Calculated properties

r2SCAN gives La2Pd5Ga [No. 107] a N(E_F) of 0.30 per eV per atom.

r2SCAN predicts that Sc2PtCu [No. 123] has a V_zz at the Sc nucleus of 1.56 ×10²¹ V/m², a quadrupole asymmetry parameter for scandium of 0.70, an absolute value of eQV_zz/h at the scandium nucleus of 8.28 MHz, a position of the highest-frequency peak in the scandium NQR spectrum of 1.68 MHz, a V_zz at the Cu nucleus of -0.88 ×10²¹ V/m² and a quadrupole asymmetry parameter for copper of 0.00.

r2SCAN gives SrAl2O(BO3)2 [R32] a number of electrons in occupied 3p states per Al atom of 0.7, an occupied Al 3p band centre relative to the VBM of -3.32 eV, a number of electrons in occupied 2p states per B atom of 1.0, an occupied B 2p band centre relative to the VBM of -4.51 eV, a number of electrons in occupied 2p states per O atom of 5.1 and an occupied O 2p band centre relative to the VBM of -2.59 eV.

r2SCAN+rVV10 predicts that LaZnInSe3 [Cmcm] has an electron m* (∥ a) of 0.25 m_0, an effective electron mass in the b direction of 0.53 m_0 and a c-axis electron effective mass of 0.73 m_0.